Computed values

[r2SCAN+rVV10] Y4SbTeSe2 [P2/m]: band center ε_5s − EF of occupied Te states = -12.76 eV, Te 5p orbital occupancy per atom = 4.6, band center ε_5p − EF of occupied Te states = -4.37 eV, Se 4p orbital occupancy per atom = 4.6, band center ε_4p − EF of occupied Se states = -5.27 eV
[r2SCAN+rVV10] orthorhombic rubidium bismuth sulfide (RbBi4S6) [Cmcm, no. 63]: band center ε_3p − EF of occupied S states = -3.62 eV